Simulation summary

[r²SCAN with the gap of HSE06, with independent particles] Tl2Ta3NbO11 (C2/c): Im(ñ) of the film at 532 nm = 0.00, film refractive index at 532 nm = 2.59
[r2SCAN meta-GGA] BeAlAsTe (No. 31): r2SCAN Boltzmann-transport lattice thermal conductivity κl along the best-conducting direction at 300 K = 49.47 W m⁻¹ K⁻¹
[DD-r²SCANH] Li2Mg12ScAlO16 (P4/mmm): calculated Eg = 8.91 eV
[r2SCAN meta-GGA] Sc2Nb2C3 (No. 123): modulus of rigidity (G) = 142 GPa, tensile modulus = 348 GPa
[r²SCAN+rVV10] Na3SnBi2 (Pmma): volume = 27.0 Å^3/atom
[strained cells' stresses (r²SCAN+rVV10)] Ca3AlSb3 (No. 62): longitudinal (P-wave) modulus fed into AMSET = 80 GPa
[r2SCAN meta-GGA] Zr2BeB3 (No. 187): ρ = 5.66 g/cm³, signed distance to the hull of all other phases (positive above) = 44 meV/atom, cohesive energy of the solid = 6.45 eV per atom, DOS(EF) = 0.27 per eV per atom
[r2SCAN meta-GGA] NaGeN (11-22) surface (No. 186) (remark: may be polar): surface energy = 0.88 J/m2